GGA-PBEsol gives RuMoTi2 [Fm-3m] an elastic tensor component C44 of 58.56 GPa, a Poisson's ratio (Voigt–Reuss–Hill average) of 0.343, a polycrystalline P-wave velocity of 6.102 km s⁻¹, a polycrystalline shear wave velocity of 2.987 km s⁻¹ and a θ_D from elastic constants of 408.3 K.

DD-RSH-CAM gives Zn6GeO8 [Fm-3m] a calculated bandgap of 4.8 eV.

r²SCAN+D3(BJ) gives RhNaK2I4Br2 [C2/m] a V/N of 35 Å^3/atom.

DD-r²SCANH predicts that 2H-tin disulfide (biaxial ε_∥ = -3%, (0001) plane) has a calculated lowest direct bandgap of 3.045 eV. Experimentally, unstrained SnS2 (CdI2 type (C6), P-3m1) has a smallest direct gap of 2.88 eV (direct transition, optical absorption).

LDA predicts that ordered CaZn0.25Hg0.75As [P1] (remark: doubtful: it includes the strain energy of another functional's geometry) has an excess enthalpy over a mechanical mixture of C2/m CaZnAs and C2/m CaHgAs of -7.727 meV/atom.

AFQMC predicts that KHCl2 [R-3m] has a cohesive energy (E_coh) of 2.863 eV per atom.

MACE-MPA-0 (machine-learned potential) predicts that ordered Cd0.5Zn0.5S0.75Te0.25 [R3m] ((0001) plane strained biaxially by -3%, remaining dimensions unchanged) has a lowest zone-center optical phonon frequency (negative if imaginary) of 19.08 1/cm.

LDA gives half-Heusler PdScSb a V/N of 20 Å^3/atom.

vdW-DF-cx gives YGe2TaO8 [I-4m2] a V/N of 12 Å^3/atom.

r²SCAN predicts that FrRbK2OBr2 [I4mm] has a density ρ of 3.773 g/cm³, a mean nearest-neighbour (NN) spacing of 2.921 Å, a lattice parameter a of 5.268 Å, a length of lattice vector c of 17.84 Å and a mean distance between the bromine site and the 9 closest atoms of 3.657 Å.

GGA-PBEsol predicts that CrY2N [R-3m] (biaxial ε_∥ = -1.5%, (0001) plane) has a lowest zone-center optical phonon frequency (negative if imaginary) of 94.26 1/cm.

GGA-PBEsol gives Ti2HfBa3O9 [P-3m1] a V/N of 13 Å^3/atom.